First-principles data

1. chalcopyrite CuGaTe$_{2}$: HSE06+D3 formation energy -0.34 eV/atom [experimental value: formation enthalpy = -168.2 kJ/mol]
2. orthorhombic Ni$_{3}$Se$_{8}$Ta$_{2}$ (space group Pbam, #55): r²SCAN+rVV10 formation energy -0.69 eV/atom
3. As3Se4 (space group C2/m): r²SCAN+rVV10 formation energy -0.01 eV/atom
4. monoclinic Bi$_{24}$IrSb$_{7}$Se$_{48}$ (space group Cm, #8): r²SCAN+rVV10 formation energy -0.36 eV/atom
5. Ba7Sr8VO16 (space group R-3m): r²SCAN0 formation energy -2.79 eV/atom
6. orthorhombic BiGe$_{4}$Te$_{5}$ (space group Immm, #71): r²SCAN+rVV10 formation energy 0.00 eV/atom
7. orthorhombic Au$_{4}$In$_{3}$Sb (space group Pmm2, #25): DFT-r2SCAN formation energy -0.19 eV/atom
8. CuZn(OH)3Cl (space group P21/m): r²SCAN+U+rVV10 formation energy -1.18 eV/atom